DFT results

compound, space group, system, functional, remark, formation energy [eV]
CuPt-ordered GaAlAs2, R3m, "neutral As-on-Ga antisite, 28-atom cell, from the pure elements", PBE+D3, doubtful: it includes the strain energy of another functional's geometry, 1.79
beta-Si3N4, -, "point defect Si_i×, 28-atom supercell, N-rich conditions", DFT-PBEsol, doubtful: it includes the strain energy of another functional's geometry, 8.88
Hf4Ni4PbSi3, P-43m, "neutral Pb-on-Ni antisite, 24-atom cell, from the pure elements", DFT-PBE, doubtful: it includes the strain energy of another functional's geometry, 6.92
Cr2MoSi6, "C222, orthorhombic", "point defect V_Mo×, vs. pure elements, 36 atoms/cell", TPSS, doubtful: it includes the strain energy of another functional's geometry, 3.34